Formula  Symmetry  Method  Remark  Magnetic moment per atom [Bohr magnetons per atom]
CsTe4  P21/c  r²SCANh  -  0.00
orthorhombic beryllium silicon nitride  Pna2_1  r2SCAN  -  0.00
Rh2O3(II)-type aluminum oxide  -  r2SCAN  -  0.00
Ti4BeN2  Cmcm  r2SCAN  -  0.00
Rh3Fe  P6_3/mmc  r2SCAN  -  0.00
Cr2(PO4)(P2O7)  C2/c  HSE06  -  0.31
Ag2AsSe3  Imm2  r2SCAN  -  0.00
TaInS2  P-6m2  r2SCAN  -  0.00
MoLa6O12  R-3  r2SCAN  -  0.00
1T-zirconium disulfide  P-3m1  r2SCAN  -  0.00
CdAg2SiS4  Pc  r²SCAN+rVV10  -  0.00
Cu3MgFe2O8  R-3m  r²SCAN+U  -  0.36
rock-salt BaS  Fm-3m  r²SCAN+rVV10  -  0.00
BaS2  C2/c  r2SCAN  -  0.00
V2NbP  Cmcm  r2SCAN  -  0.00
hexagonal Laves phase Mg2Ca  -  r2SCAN  -  0.00
MoWV3  C2/m  r2SCAN  -  0.00
MgSeO4  Pnma  r2SCAN  -  0.00
FeB-type CuY  Pnma  r2SCAN  -  0.00
TaMnGe  P-62m  r2SCAN  the magnetic order is undecided  0.27
Hf3O3N2  Cmcm  HSE06  -  0.00
Bi2GeO5  Cmc2_1  r²SCAN+rVV10  -  0.00
AlZnCu4  P3m1  r2SCAN  -  0.00
CaLa2Te4  I-42d  r²SCAN+rVV10  -  0.00
CdRb2F4  I4/mmm  r2SCAN  -  0.00
V2IrC  P63/mmc  r2SCAN  -  0.00
Rb2GeS3  C2/m  r²SCAN+rVV10  -  0.00
low-temperature monoclinic barium bismuthate  P2_1/c  r2SCAN  -  0.00
In3CrF6  Pnnm  r²SCAN+U  the magnetic order is undecided  0.30
OsCa3LiO6  R-3c  r2SCAN  -  0.00
MoTi3N4  Pm-3m  r2SCAN  -  0.00
Ca3Al2O6  I4/mmm  r2SCAN  -  0.00